Calculated properties

With DFT (PBEsol), we obtain for delafossite AgN2Ta [R-3m] a me* of 0.33 mₑ.